First-principles data

* (101)-oriented alpha-cristobalite SiO2 with 4.9 Q3 Si-OH surface sites per nm², band of the O-H stretch of OH bonded to Hf (the 3rd highest in wavenumber of 3 such; one mode per cell) at the reacting site before the step Hf-O-H* + HfCl4 → Hf-O-HfCl3* + HCl (earlier: HfCl4 binds at O-H and loses Cl as HCl, then H2O replaces the grafted group's Cl with OH, releasing HCl (three times)), A_cell = 1.6 nm²: r2SCAN+rVV10 mean bond distance of the stretching bonds 0.962 Å, bond-parallel Cartesian force constant k∥ between the two bonded atoms 49.6 eV/Å²
* bare Si(100), with buckled dimers (p(2×2)), band of the Si-N stretch of N bonded to two C, Hf and Si (mixed with the skeletal bend at N bonded to two C, Hf and Si; one mode per cell) at the reacting site after the step Hf(NEtMe)4 → Hf(NEtMe)3* + NEtMe*, 1.2 nm² cell: PBEsol (remark: the product may have lower forms) mean bond distance of the stretching bonds 1.873 Å